{"compound": "CH3C(CH2)CHC(CH2)CH2* + O* → CH3C(CH)CHC(CH2)CH2* + OH* step on the (10-15) surface of Ru", "method": "harmonic transition-state theory on rev-vdW-DF2", "remark": "this method missed its lab check on barriers", "log₁₀(k_1/s⁻¹), forward step, per site with θ = 1 for each adsorbed reactant, T = 200 °C": -8.2, "log₁₀(k_1/s⁻¹), forward step, per site with θ = 1 for each adsorbed reactant, T = 300 °C": -4.6, "log₁₀(k_1/s⁻¹), forward step, per site with θ = 1 for each adsorbed reactant, T = 400 °C": -2.0, "log10(k_rev/s⁻¹) at 300 °C, per site at unit coverages": -0.1}
{"compound": "one Au atom on suspended single-layer 1H-WS2 with a vacancy cluster of one W plus three nearest-neighbour S atoms, cut from the top face", "method": "RPBE on r²SCAN+rVV10 geometries", "remark": "not checked against measurements; leaving the opening costs more", "E_b for penetration through the sheet, from the most stable site [eV]": 0.59}
{"compound": "single gas-phase pair of neutral Li and Nb atoms", "system": "head-on impact, CM-frame energies, lowest electronic state obtained", "method": "scalar-relativistic r²SCAN", "remark": "not checked against measurements", "distance of closest approach at 1000 eV [angstrom]": 0.3138, "distance of closest approach at 3000 eV [angstrom]": 0.1803}
{"compound": "CF2(ads) on bare monoclinic-phase HfO2(-111)", "system": "coverage 0.76 × 10¹⁴ cm⁻², molecular state", "method": "r²SCAN+rVV10", "remark": "not checked against measurements; at best metastable, as a reacted form is lower in r2SCAN+rVV10", "adsorption energy E_ads (negative = exothermic) [eV]": -1.99}